DFT results

r2SCAN+rVV10 run on ScAs(100) (Fm-3m)/MgAs4(101) (P41212) stack finished: shortest nearest-neighbour distance across the interface = 2.46 angstrom, interface dipole potential step ΔV = -0.130 eV
r2SCAN+rVV10 run on Au(100) (Fm-3m)/AlGa3N4(010) (Cm) [wurtzite (11-20)] stack finished: shortest nearest-neighbour distance across the interface = 2.17 angstrom, interface dipole potential step ΔV = 0.380 eV
r2SCAN+rVV10 run on SiO2(001) (P43212)/BN(100) (F-43m) stack, lattice match 2 finished: shortest nearest-neighbour distance across the interface = 1.45 angstrom
r2SCAN+rVV10 run on RuO2(100) (P42/mnm)/MgO(100) (Fm-3m) stack, lattice match 2 finished: shortest nearest-neighbour distance across the interface = 2.01 angstrom, interface dipole potential step ΔV = 1.83 eV
r2SCAN+rVV10 run on Cu(110) (Fm-3m)/Rb2PtS2(011) (Immm) stack, lattice match 2 finished: shortest nearest-neighbour distance across the interface = 2.28 angstrom, interface dipole potential step ΔV = 3.11 eV
r2SCAN+rVV10 run on Bi(0001) (R-3m)/CuAlS2(110) (I-42d) stack finished: shortest nearest-neighbour distance across the interface = 2.91 angstrom, interface dipole potential step ΔV = -0.859 eV
r2SCAN+rVV10 run on Au(111) (Fm-3m)/K3OI(100) (Pm-3m) stack finished: shortest nearest-neighbour distance across the interface = 2.22 angstrom, interface dipole potential step ΔV = 3.26 eV
r2SCAN+rVV10 run on C(0001) (P63/mmc)/GaPO4(0001) (P3121) stack finished: shortest nearest-neighbour distance across the interface = 2.91 angstrom, interface dipole potential step ΔV = -1.40 eV
r2SCAN+rVV10 run on ZrTe2(0001) (P-3m1)/Zn2SnO4(101) (Imma) [spinel (111)] stack finished: shortest nearest-neighbour distance across the interface = 2.50 angstrom, interface dipole potential step ΔV = 0.118 eV
r2SCAN+rVV10 run on ScAl3(110) (Pm-3m)/CaMg2N2(10-11) (P-3m1) stack finished: shortest nearest-neighbour distance across the interface = 1.84 angstrom, interface dipole potential step ΔV = 2.50 eV
r2SCAN+rVV10 run on PdSi(101) (Pnma)/MgGeAs2(001) (I-42d) stack finished: shortest nearest-neighbour distance across the interface = 2.37 angstrom, interface dipole potential step ΔV = 0.319 eV
r2SCAN+rVV10 run on Zr3Al3C5(0001) (P63/mmc)/CrN(100) (Fm-3m) stack finished: shortest nearest-neighbour distance across the interface = 1.93 angstrom, interface dipole potential step ΔV = -0.759 eV
r2SCAN+rVV10 run on Fm-3m TiN(100) on Pmn21 Cu2ZnSiS4(010) finished: shortest nearest-neighbour distance across the interface = 2.00 angstrom, interface dipole potential step ΔV = -0.753 eV
r2SCAN+rVV10 run on P-62m TaN(10-10) on P-3m1 Ni2In3(10-10) finished: shortest nearest-neighbour distance across the interface = 2.25 angstrom
r2SCAN+rVV10 run on CuAu3(100) (Pm-3m)/InSe(0001) (R3m) stack finished: shortest nearest-neighbour distance across the interface = 2.55 angstrom, interface dipole potential step ΔV = 0.538 eV
r2SCAN+rVV10 run on NdTe(100) (Fm-3m)/CaO(100) (Fm-3m) stack finished: shortest nearest-neighbour distance across the interface = 2.37 angstrom, interface dipole potential step ΔV = 1.77 eV